First-principles data

Calculations on a polar o-phase (Pca21) Hf0.5Zr0.5O2 (001) film with 6 layers of metal ions and vacuum on both sides (polar c axis, alternating Hf and Zr planes, 1 HF adsorbed on each surface per 26 Å² cell, surfaces labeled by the as-cut polarization) with r2SCAN+rVV10 (remark: not checked against measurements; the film left that phase as it relaxed, and what it became depends on the search; sensitive to the arrangement of H) yield a vacuum level at the polarization's positive face minus that at its negative face of -0.36 eV.